Simulation summary

SrTiO3 (space group Amm2), +2% biaxial strain in the (010) plane / rigid-ion Morse (force field) (remark: doubtful) / E_strained − E_unstrained 10.20 meV atom⁻¹ / direction-averaged in-plane stress σip (positive for tension) 6.561 GPa
Ga2Ca5As6 (space group Pbam), -1.2% isotropic strain within the (100) plane / PET-OMAD-S (machine-learned potential) / E_strained − E_unstrained 2.614 meV atom⁻¹ / direction-averaged in-plane stress σip (positive for tension) -1.515 GPa
ordered Hf0.25Zr0.5Ti0.25O2 (space group I-4), +1% isotropic strain within the (110) plane / SevenNet-l3i5 (machine-learned potential) / E_strained − E_unstrained -1.108 meV atom⁻¹ / direction-averaged in-plane stress σip (positive for tension) -0.817 GPa
GeSc2Se2Te2 (space group Imm2), +1% [010] uniaxial strain / GGA-PBEsol / E_strained − E_unstrained 0.992 meV atom⁻¹ / σ (uniaxial, tension positive) 1.417 GPa
SnK2Cl6 (space group Fm-3m), +2.4% [110] uniaxial strain / PET-MAD-S 1.6 (machine-learned potential) / E_strained − E_unstrained 1.043 meV atom⁻¹ / σ (uniaxial, tension positive) 0.470 GPa
ordered Ge0.5Si2.5N4 (space group Pm), -1.2% isotropic strain within the (100) plane / GGA-PBEsol / E_strained − E_unstrained 4.464 meV atom⁻¹ / direction-averaged in-plane stress σip (positive for tension) -5.592 GPa
β-Ga2O3 (space group C2/m), +1.5% biaxial strain parallel to (010), zero out-of-plane strain / MACE-MPA-0 (machine-learned potential) / E_strained − E_unstrained 5.245 meV atom⁻¹ / direction-averaged in-plane stress σip (positive for tension) 4.965 GPa
PbSc2S4 (space group Pnma), +1% [001] uniaxial strain / GGA-PBE / E_strained − E_unstrained 0.567 meV atom⁻¹ / σ (uniaxial, tension positive) 0.887 GPa
Zn2PCl (space group P3m1), +1% isotropic strain within the (0001) plane / SevenNet-l3i5+D3(BJ) (machine-learned potential) / E_strained − E_unstrained 1.613 meV atom⁻¹ / direction-averaged in-plane stress σip (positive for tension) 1.113 GPa
In4AuNi6Pd (space group Pmm2), -0.8% isotropic strain within the (001) plane / SevenNet-0 (machine-learned potential) / E_strained − E_unstrained 0.882 meV atom⁻¹ / direction-averaged in-plane stress σip (positive for tension) -1.065 GPa
Ni4PtCoFe2 (space group Pmmm), shear strain of +0.75% between the [100] and [010] directions / PET-OMat-S (machine-learned potential) / E_strained − E_unstrained 0.265 meV atom⁻¹ / shear stress τ 0.967 GPa
WSSe, sheet, strained -1% along both in-plane axes / SCAN / E_strained − E_unstrained 3.426 meV atom⁻¹ / average in-plane stress (tensile positive) -1.807 N/m
PtSe2, sheet, strained -1.5% along both in-plane axes / PET-MAD-S 1.6 (machine-learned potential) / E_strained − E_unstrained 4.369 meV atom⁻¹ / average in-plane stress (tensile positive) -1.129 N/m
sylvanite AgAuTe4, -4.5% biaxial strain parallel to (100), zero out-of-plane strain / PBE+D3(BJ) (remark: doubtful) / E_strained − E_unstrained 21.69 meV atom⁻¹
ordered WS1.5Se0.5, sheet, +4% uniaxial strain along the shortest lattice vector / PET-OMAD-S (machine-learned potential) / E_strained − E_unstrained 18.04 meV atom⁻¹ / uniaxial membrane stress (negative in compression) 4.842 N/m
ordered HfS0.25Se1.5Te0.25 (space group P3m1), +3% strain along [1-100], no Poisson relaxation / PBE+D3(BJ) / E_strained − E_unstrained 6.804 meV atom⁻¹ / σ (uniaxial, tension positive) 3.053 GPa
SiO2 (space group C2/c), -4.5% [010] uniaxial strain / MACE-MPA-0+D3(BJ) (machine-learned potential) / E_strained − E_unstrained 5.170 meV atom⁻¹ / σ (uniaxial, tension positive) -2.769 GPa
Al2CuRu (space group Cmme), shear strain of +3% between the [010] and [001] directions / MACE-MPA-0 (machine-learned potential) / E_strained − E_unstrained 3.389 meV atom⁻¹ / shear stress τ 2.678 GPa
Al2Ga4P5As (space group Cm), +2% isotropic strain within the (001) plane / PET-MAD-S 1.6 (machine-learned potential) / E_strained − E_unstrained 7.232 meV atom⁻¹ / direction-averaged in-plane stress σip (positive for tension) 2.781 GPa
V2W3C2N3 (space group Pm), +3% biaxial strain in the (001) plane / CHGNet 0.3.0 (machine-learned potential) / E_strained − E_unstrained 19.75 meV atom⁻¹ / direction-averaged in-plane stress σip (positive for tension) 10.83 GPa
Sn4Au3InCu4 (space group P4mm), +1.6% biaxial strain parallel to (001), zero out-of-plane strain / PET-OMAD-S (machine-learned potential) / E_strained − E_unstrained 5.118 meV atom⁻¹ / direction-averaged in-plane stress σip (positive for tension) 2.650 GPa
β-Si3N4 (space group P6_3/m), -1.6% isotropic strain within the (0001) plane / GGA-PBEsol / E_strained − E_unstrained 9.542 meV atom⁻¹ / direction-averaged in-plane stress σip (positive for tension) -9.060 GPa
MgS (space group P6_3mc), -2% isotropic strain within the (0001) plane / PET-OMat-S (machine-learned potential) / E_strained − E_unstrained 5.862 meV atom⁻¹ / direction-averaged in-plane stress σip (positive for tension) -2.055 GPa
Al2Ag3Ni3 (space group Pmm2), +2% isotropic strain within the (001) plane / EAM (force field) / E_strained − E_unstrained 5.033 meV atom⁻¹ / direction-averaged in-plane stress σip (positive for tension) 2.603 GPa